Simulation summary

formula	space group	system	method	result
NaAgCdSiTe4	I-4	on the lattice of NaAgZnSiTe4	HISS	theoretical min. direct gap 2.600 eV
Cs5F4Cl	C2/m	-	r2SCAN+D3(BJ)-ATM	lowest Γ-point phonon frequency excluding acoustic modes (imaginary reported as negative) 35.33 cm^-1; direction-averaged optical dielectric constant 2.330; mean long-wavelength refractive index 1.526
TaW5Ti2	I4/mmm	-	PET-OMat-S (machine-learned potential)	elastic tensor component C44 41.22 GPa; polycrystalline Poisson's ratio ν (Hill average) 0.398; longitudinal wave speed c_L in a polycrystal 4.345 km s⁻¹; transverse sound velocity v_t of the polycrystalline aggregate 1.787 km s⁻¹; Debye temperature from elastic constants 237.4 K
Pb3Se4	Pbam	-	PBEsol	atomic volume 28.0 A^3/atom